Computed values

Co(0001) (clean surface), surface Co atom (bonded to 9 Co, and to B of the adsorbate; level with the adsorbate-free surface's top heavy atom) beside the adsorbed product of the step BH3 → BH2* + H*, adsorption density 1.19 nm⁻² by r2SCAN+rVV10 (remark: the product may have lower forms) -> min. Co-Co bond distance 2.42 Å, max. Co-Co bond distance 2.51 Å, surface–adsorbate Co–B bond length 2.11 Å